formula, symmetry, theory, remark, net spin moment [μ_B/atom]
CsBaZrF7, Cmcm, DFT-r2SCAN, -, 0.00
Eu2PBr2, P-3m1, r2SCAN+rVV10, the magnetic order is undecided, 2.60
Hg2PtF6, R-3, r2SCAN+rVV10, -, 0.00
NpB2C, R-3m, DFT-PBE, -, 0.00
Cs2MgH4, I4/mmm, DFT-PBE, -, 0.00
Cr2RhO4, Fd-3m, r2SCAN+U, -, 0.43
ScPdAl, Pnma, DFT-r2SCAN, -, 0.00
LiScS2, I41/amd, DFT-r2SCAN, -, 0.00
BiSnI2, R-3m, r2SCAN+rVV10, -, 0.00
La3YN2Te3, Cm, r2SCANh, -, 0.00
CsZn2AlTe4, P2, DFT-r2SCAN, -, 0.00
Y2TcOs3, P63/mmc, DFT-r2SCAN, -, 0.00
Be2B2O5, Pna21, DFT-r2SCAN, -, 0.00
TlIn2F7, Cmmm, DFT-HSE06, -, 0.00
Li2MgGeO4 (lithium magnesium germanate), I-4m2, DFT-r2SCAN, -, 0.00
Cs2BaPbF6, R3, DFT-r2SCAN, -, 0.00
KAgZnF4, I4mm, DFT-HSE06, -, 0.00
Ba3Hf2SnO9, P63/mmc, DFT-r2SCAN, -, 0.00
Li3BaMg, Cm, DFT-r2SCAN, -, 0.07
SrPt3B2, P6/mmm, DFT-r2SCAN, -, 0.00
Zr2Mn2InGa, Cmcm, DFT-r2SCAN, -, 0.00
LuMn6GaSn5, P-6m2, DFT-r2SCAN, -, 0.00
Ti3Fe9Si4, Pm-3m, DFT-r2SCAN, -, 0.25
Re2RuAl2, I4/mmm, DFT-r2SCAN, -, 0.00